Simulation summary

LDA predicts that monoclinic Cu2In2S3Te (C2, No. 5) (remark: doubtful: the gap is so narrow that the bands may be crossed or inverted) has a theoretical Eg of 0.03 eV. evGW0@r²SCAN gives rhombohedral MgTiBr6 (R-3, No. 148) a theoretical Eg of 3.13 eV. PBEsol gives monoclinic ScCoBC (Pm, No. 6) (Pm atomic arrangement with 100% mixed pairs) a theoretical Eg of 0.00 eV. rVV10 gives monoclinic Sb2PTe3 (Cm, No. 8) (+1% [001] uniaxial strain) a theoretical Eg of 0.00 eV. rVV10 gives C6H4S4 (P21/c) a theoretical Eg of 1.23 eV. HSE06 predicts that monoclinic Hf2V (C2/m, No. 12) has a theoretical Eg of 0.00 eV. r2SCAN predicts that rhombohedral Na8SF6 (R-3, No. 148) (lattice fixed to that of Ag8SF6) has a theoretical Eg of 3.45 eV. HSE06+D3 gives orthorhombic carbon diselenide (CSe2) (Pbcn, No. 60) a theoretical Eg of 3.11 eV. PBEsol predicts that PbS2 (I4/mcm) has a theoretical Eg of 0.00 eV. WC gives Nb2Mo2CN3 (P3m1) a theoretical Eg of 0.00 eV. DSH gives rhombohedral Sc6WO12 (R-3, No. 148) (ε_biax = +2.4% in the (0001) plane, all other strains zero) a theoretical Eg of 5.41 eV. HSE06 gives tetragonal LuFeC2 (P4/nmm, No. 129) a theoretical Eg of 0.00 eV. r²SCAN+rVV10 gives 6H-Ba4Ta2O9 (P63/m, No. 176) (-1.2% [1-100] uniaxial strain) a theoretical Eg of 4.47 eV. HSE06+D3(BJ) gives orthorhombic InSbTe3 (Cmm2, No. 35) a theoretical Eg of 0.00 eV. GW (G₀W₀@HSE06) gives tetragonal LiAgAlInS4 (I-4, No. 82) (shear strain of +1.5% between the [001] and [100] directions) a theoretical Eg of 3.56 eV. r2SCAN gives Ni5Cu3In4 (P3m1) (on the lattice of Ni5Ag3In4) a theoretical Eg of 0.00 eV.